Computed values

Ru5Pt7 in Cm, monoclinic, neutral Pt vacancy (site 4 of 7), 36-atom cell; r²SCAN+SOC; electronic density of states near the Fermi level (within about 0.4 eV) 1.005 states/eV per atom
ScHfN2 in P63/mmc, hexagonal, neutral antisite Sc on the Hf sublattice, 32-atom cell; DFT-HSE06; electronic density of states near the Fermi level (within about 0.4 eV) 0.217 states/eV per atom
LaPtAs in P63/mmc; DFT-PBEsol; electronic density of states near the Fermi level (within about 0.4 eV) 0.378 states/eV per atom
CaCu6Sb4 in P3, trigonal, neutral Sb interstitial, 33-atom cell; DFT-HSE06; electronic density of states near the Fermi level (within about 0.4 eV) 0.302 states/eV per atom
Nb6VPt in I4/mmm, tetragonal, neutral Pt vacancy, 32-atom cell; GAM; electronic density of states near the Fermi level (within about 0.4 eV) 1.100 states/eV per atom
LaMnGe in P4/nmm, tetragonal, In-on-Ge substitution, 1 in 8; DFT-r2SCAN; electronic density of states near the Fermi level (within about 0.4 eV) 0.601 states/eV per atom; spin polarisation of the electronic states near the Fermi level -35.15 %; total magnetization of the cell 30.82 Bohr magnetons; largest local magnetic moment (spin contribution) 4.059 Bohr magnetons
Hf2VTa6C6 in Immm, orthorhombic; MS-PBEl; electronic density of states near the Fermi level (within about 0.4 eV) 0.412 states/eV per atom; largest local magnetic moment (spin contribution) 0.000 Bohr magnetons
Ba2Pd4AuGe3 in P-4m2, Zn substituting for Au, 1 in 4; DFT-HSE06; electronic density of states near the Fermi level (within about 0.4 eV) 0.418 states/eV per atom
zirconium monosulfide in P4/nmm, tetragonal, Sc-on-Zr substitution, 1 in 16; DFT-PBEsol; electronic density of states near the Fermi level (within about 0.4 eV) 0.587 states/eV per atom
Ni3CuAl4 in Pmmm; HSE12; electronic density of states near the Fermi level (within about 0.4 eV) 0.226 states/eV per atom
Ta4W3Ir in Pmmm, orthorhombic, Ti-on-Ta substitution (next to 2 Ir and 6 W), 1 in 16; r²SCAN+SOC; electronic density of states near the Fermi level (within about 0.4 eV) 0.501 states/eV per atom
MoAl5 in R-3c, rhombohedral; DFT-r2SCAN; electronic density of states near the Fermi level (within about 0.4 eV) 0.254 states/eV per atom
MgHfNi4 in F-43m, cubic, neutral Mg vacancy, 24-atom cell; r²SCAN+rVV10; electronic density of states near the Fermi level (within about 0.4 eV) 0.740 states/eV per atom
La4Te2SeS in P2/m; HSEsol; electronic density of states near the Fermi level (within about 0.4 eV) 0.359 states/eV per atom
Nb14MoRh in P4/mmm, tetragonal, Zr-on-Nb substitution (site 1 of 5), 1 in 28; DFT-PBEsol; electronic density of states near the Fermi level (within about 0.4 eV) 1.045 states/eV per atom
Ca2AgTeO6 in P1, triclinic, F-on-O substitution (site 4 of 6), 1 in 18; DFT-HSE06; electronic density of states near the Fermi level (within about 0.4 eV) 0.035 states/eV per atom